Computed values

scalar-relativistic ωB97M-V gives the helium–yttrium neutral-atom pair in isolation (lowest electronic state found, head-on collision, by centre-of-mass energy) (remark: not checked against measurements) a r$_{min}$ at 1000 eV of 0.2526 Å and a r$_{min}$ at 3000 eV of 0.143 Å. rev-vdW-DF2//r²SCAN+rVV10 gives the reaction I(g) → I(surface) on Cu(110) surface carrying 11.2 adsorbed iodine atoms per nm², with no termination before adsorption (0.72 nm² cell) (remark: r2SCAN+rVV10 missed its lab check; a rebuilt layer, which a real surface needn't reach) a mean ΔE$_{rxn}$ from zero up to this coverage of -2.31 eV. PBEsol on r²SCAN+rVV10 geometries gives a free-standing (101) film of 6 cation layers cut from tetragonal (P42/nmc) Hf0.5Zr0.5O2 (indexed on a 3.6 × 3.6 × 5.2 Å cell, Hf and Zr in alternate planes, bare, doped with 1 Ge for Hf per 45 Å² cell, dopants in the second cation layer) (remark: not checked against measurements) a Ge solution energy with rutile GeO$_{2}$ as reactant and monoclinic HfO$_{2}$ as product of 0.055 eV per Ge and a dopant-induced shift in the vacuum-level step ΔE$_{vac}$ (dopant side minus far side) of 0.09 eV. transition-state theory on HSE06-D3(BJ)//r²SCAN+rVV10 gives trichloro(cyclopentadienyl)hafnium adsorbed on amorphous SiO2 with 4.1 OH per nm² (1.45 nm² cell) (remark: not checked against measurements; one patch of a glass that a learned potential made; the slab has a lower form) an Arrhenius desorption activation energy of the intact molecule at 250 °C of 1.06 eV, a log10[k$_{des}$,mol (s⁻¹)] at 150 °C of 6.4, a log10[k$_{des}$,mol (s⁻¹)] at 250 °C of 8.8, a log10[k$_{des}$,mol (s⁻¹)] at 350 °C of 10.5 and a log10[k$_{des}$,mol (s⁻¹)] at 450 °C of 11.6. a mean-field microkinetic model on rev-vdW-DF2 (worse than guessing on published processes) gives thermal ALD of Ir on Ir(111) from Ir(EtCp)(cod), then O2 (doses: 10 Pa for 2 s then 100 Pa for 10 s, with 5 s purges, cod: 1,5-cyclooctadiene) (remark: this model missed its lab check; the model has no sink for the precursor's carbon, so any that stays limits growth; no growth of Ir, with solid C favoured; that may be false, as this functional puts deposition too far uphill; not yet steady) a net Ir gain per ALD cycle at a substrate temperature of 100 °C of 0.00 atoms/nm². LDA on r²SCAN+rVV10 geometries predicts that V_O at the 180° (100) domain wall in orthorhombic Pca2_1 Hf$_{0.5}$Zr$_{0.5}$O$_{2}$ (with the tetragonal pattern reversed and the polar layers in register, cations ordered in planes that alternate along c, charge +1, defect at (0.25, 0.75, 0.25) of the non-polar parent's cell, 3-fold O site, one defect per 51 Å² of wall) (remark: not checked against measurements; uncorrected for its images' field, which can attract the wall) has an absolute value of the defect energy difference between the two domains of 0.004 eV. r²SCAN with HSE06 band edges gives interstitial W in B4C (Cm) (with the pure elements as reservoirs) (remark: a lower state may be missing; not checked against measurements) an E$_{form}$ (E$_{F}$ at midgap) of 7.95 eV and a q minimizing the formation energy E$_{f}$(q) at E$_{F}$ = E$_{g}$/2 above the VBM of 0.00 e. rev-vdW-DF2 on r²SCAN+rVV10 geometries predicts that the reaction Zr-O + H2O → Zr-OH + H-O of one molecule with one Zr-O bond in amorphous ZrO2 (at one 2.02 Å bond picked as typical, with the attacked Zr bonded to 7 O, and the leaving O to 3 Zr at angles of 107° and 145° to the bond) (remark: not checked against measurements; a learned potential made the glass; other bonds change too; the search is unsure in glasses with a metal) has a ΔE(free molecule + empty glass → pre-reaction complex) of 0.70 eV.